- MoSn2 in I4/mcm, substitutional cadmium impurity at the tin site, 1/16 substitution: r²SCAN energy of substitution 0.8 eV
- NaLa2FeO6 in R-3: vdW-DF-cx max. atomic spin moment ms 2.299 Bohr magnetons
- GaP in P4_2/mnm, substitutional nitrogen impurity at the phosphorus site, 1/16 substitution: r²SCAN energy of substitution 0.8 eV
- AuCu4In in F-43m, substitutional cadmium impurity at the indium site, 1/4 substitution: AM05 (remark: doubtful: it includes the strain energy of another functional's geometry) energy of substitution 0.2 eV
- stannite Ag2CdSnSe4, substitutional tellurium impurity at the selenium site, 1/20 substitution: LDA (remark: doubtful: it includes the strain energy of another functional's geometry) energy of substitution 0.3 eV
- CaPdF4 in I4/mcm, substitutional bismuth impurity at the calcium site, 1/4 substitution: mBEEF total spin moment per cell 1 Bohr magnetons, max. atomic spin moment ms 0.276 Bohr magnetons
- Rh2Al5 in P6_3/mmc: HSE12 electronic density of states near the Fermi level (within about 0.4 eV) 0.098 states/eV per atom
- layered LiNbO2, substitutional silicon impurity at the oxygen site, 1/16 substitution: LDA theoretical maximum bandgap in the neighbourhood of the Fermi energy 1.161 eV, theoretical HOMO-LUMO energy gap ΔEHL 0.043 eV
- Y8NSe3S3 in R-3m, neutral N interstitial, 30-atom cell, from the pure elements: GGA-PBEsol ΔEf -1.4 eV
- SrMgZnGe2 in I-4m2: r²SCAN+SOC electronic density of states near the Fermi level (within about 0.2 eV) 0.254 states/eV per atom
- Cu2CdSnSeTe3 in Cm: HSE (remark: doubtful) theoretical maximum bandgap in the neighbourhood of the Fermi energy 0.665 eV
- BaMg3 in Fm-3m, (110) slab, 5.5 Å slab: HSE electron work function 2.5 eV
- CaAuAs in P6_3mc: r²SCAN (remark: doubtful) average volume per atom 22 Å³ per atom
- ZrTi2Se6, neutral vacant titanium site in a sheet, calculated in a cell of 27 atoms: HSE (remark: doubtful) EA 5.0 eV
- Ti6Ni7 in R-3m: r²SCAN average volume per atom 13 Å³ per atom
- Na2AcYS4 in P2/m, neutral vacant actinium site, calculated in a cell of 32 atoms: PBEsol+SOC total spin moment per cell 2.966 Bohr magnetons, max. atomic spin moment ms 0.253 Bohr magnetons, largest magnitude of the atomic orbital moment μL 0.008 Bohr magnetons